BaAuInGa2 (Imm2, no. 44) by MACE-MPA-0 (machine-learned potential) → ΔE_f -0.51 eV/atom
Mg3InN3 (P4/mmm) by SevenNet-0 (machine-learned potential) → ΔE_f -0.33 eV/atom
YCoH6 (R-3m, no. 166) by TPSS → mean atomic volume 7.2 Å3/atom
Sn2TiS3Se3 (P3m1, no. 156), at 2 GPa by rVV10 → lowest zone-centre optic mode frequency (negative when imaginary) 26.57 1/cm
ScAu (P4/nmm) by revTPSS → DOS near E_F (about ±0.4 eV) 0.912 states/eV per atom
CdNbCu4 (F-43m, no. 216) by vdW-DF-cx → DOS near E_F (about ±0.2 eV) 0.906 states/eV per atom
BaMgNa2V2O8 (P-3, no. 147) by GGA-PBEsol → ΔE_f -2.60 eV/atom
Mg3Hg2Se5 (I-4m2, no. 119) by GGA-PBEsol → mean atomic volume 27.2 Å3/atom
ZrIrCu (Cmcm, no. 63), at 20 GPa by optB88-vdW → mean atomic volume 15.2 Å3/atom
SrHgO2 (P63/mmc), on the lattice of CaHgO2 by r²SCAN → static ε_r 6.4
Ga3Al2N3As2 (R3m) by PET-OMAD-S (machine-learned potential) (remark: without LO-TO splitting) → highest-frequency Γ mode without LO–TO splitting 691 1/cm
L12 TiAl3 (Pm-3m, no. 221), +0.5% uniaxial strain along [110] by DFT-LDA → mean atomic volume 15.0 Å3/atom